DFT results

RbTl(BF4)2 in R-3m / r²SCAN shifted to the HSE06 gap / zero-frequency electronic refractive index 1.46 / electronic contribution to the dielectric constant 2.13 / refractive index at 589 nm 1.47 / long-wavelength birefringence 0.001 / refractive-index anisotropy at 589 nm 0.002 / Abbe no. 64
C₁₈H₁₆Cl₂N₂O₁₀ in P-1 / r²SCAN+rVV10 shifted to the HSE06 gap / zero-frequency electronic refractive index 1.75 / electronic contribution to the dielectric constant 3.07 / refractive index at 589 nm 1.80 / long-wavelength birefringence 0.372 / refractive-index anisotropy at 589 nm 0.419 / Abbe no. 19
RbGaS2 in C2/c / r²SCAN+rVV10 shifted to the HSE06 gap / zero-frequency electronic refractive index 2.05 / electronic contribution to the dielectric constant 4.21 / refractive index at 589 nm 2.12 / long-wavelength birefringence 0.013 / refractive-index anisotropy at 589 nm 0.019 / Abbe no. 22
Sr2H3Cl in P-3m1 / r²SCAN shifted to the HSE06 gap / zero-frequency electronic refractive index 1.92 / electronic contribution to the dielectric constant 3.68 / refractive index at 589 nm 1.99 / long-wavelength birefringence 0.065 / refractive-index anisotropy at 589 nm 0.082 / Abbe no. 18
KBrF2 in R-3m / r²SCAN shifted to the HSE06 gap / zero-frequency electronic refractive index 1.53 / electronic contribution to the dielectric constant 2.33 / refractive index at 589 nm 1.54 / long-wavelength birefringence 0.339 / refractive-index anisotropy at 589 nm 0.366 / Abbe no. 40
NaZnAsS₃ in P2₁/m / r²SCAN+rVV10 shifted to the HSE06 gap / zero-frequency electronic refractive index 2.67 / electronic contribution to the dielectric constant 7.13 / refractive index at 589 nm 3.04 / long-wavelength birefringence 0.453 / refractive-index anisotropy at 589 nm 0.749 / direct absorption edge (α = 1 μm⁻¹) 2.18 eV
RaSrAl4O8 in Imm2 / r²SCAN shifted to the HSE06 gap / zero-frequency electronic refractive index 1.67 / electronic contribution to the dielectric constant 2.79 / refractive index at 589 nm 1.69 / long-wavelength birefringence 0.011 / refractive-index anisotropy at 589 nm 0.012 / Abbe no. 61
RbBa₂PaO₅ in Immm / r²SCAN shifted to the HSE06 gap / zero-frequency electronic refractive index 1.86 / electronic contribution to the dielectric constant 3.46 / refractive index at 589 nm 1.89 / long-wavelength birefringence 0.063 / refractive-index anisotropy at 589 nm 0.067 / Abbe no. 37